First-principles data

HSE06-D3(BJ)//r2SCAN+rVV10 gives the reaction O-InMe(dmp)* + H2O → O-In(OH)(dmp)* + CH4 (co-reactant's ligand exchange; following O-H* + InMe2(dmp) → O-InMe(dmp)* + CH4; the grafted In is bonded to two OH of the surface; dmp = 3-dimethylaminopropyl) on hydroxylated β-Ga₂O₃ substrate, (010) face, OH site density 5.8 nm^-2 (terminal) and 5.8 nm^-2 (bridging) (1.37 nm² supercell) (remark: not checked against measurements) a binding energy before reaction (negative if bound) of -0.75 eV, a reaction energy from separated reactants to separated products of -0.65 eV, a best-site reaction energy including product desorption, from separated reactants to separated products (best of the sites found) of -1.70 eV, a ΔE_rxn from the separated reactants to the adsorbed products, prior to desorption of -0.88 eV and a desorption energy of the gaseous product of 0.23 eV.

RPBE//r2SCAN+rVV10 gives the reaction PCl3(g) → PCl2* + Cl* (dissociative adsorption) at two bonded surface atoms (bare Ge and bare Ge) on otherwise H-covered Ge(110) (1.36 nm² cell) (remark: not checked against measurements) a binding energy before reaction (negative if bound) of 0.37 eV and a reaction energy ΔE, separated reactants → product of -0.97 eV.

HSE06-D3(BJ)//r2SCAN+rVV10 gives the reaction Al-N-H* + BCl3 → Al-N-BCl2* + HCl (next cycle's ligand exchange; following N-H* + AlMe3 → N-AlMe2* + CH4 and then N-AlMe2* + NH3 → N-AlMe(NH2)* + CH4 and then N-AlMe(NH2)* + NH3 → N-Al(NH2)2* + CH4; the grafted Al is bonded to one N and two NH2 of the surface) on (0001)-oriented beta-Si₃N₄ with surface concentrations of 6.0 NH₂/nm2 and 6.0 NH/nm2 (cell area 1.50 nm²) (remark: not checked against measurements) an initial-state adsorption energy ΔE_ads (negative if energetically favourable) of -2.24 eV, a reaction energy from separated reactants to separated products of -0.91 eV, a final-state energy with the by-product desorbed, referenced to the isolated reactants (best site found) of -1.01 eV, an energy of the adsorbed products relative to the separated reactants, prior to desorption of -1.48 eV and a desorption energy of the gas-phase product of 0.57 eV.

r2SCAN+rVV10 gives the reaction O-H* + AsCl3 → O-AsCl2* + HCl (first ligand exchange) on (101) face of α-cristobalite (SiO₂) bearing 4.9 single silanols (≡Si–OH) per square nanometre (cell area 1.63 nm²) (remark: not checked against measurements) an initial-state adsorption energy ΔE_ads (negative if energetically favourable) of -0.57 eV, a reaction energy from separated reactants to separated products of 0.16 eV, a final-state energy with the by-product desorbed, referenced to the isolated reactants (best site found) of 0.01 eV, an energy of the adsorbed products relative to the separated reactants, prior to desorption of -0.16 eV and a desorption energy of the gas-phase product of 0.32 eV.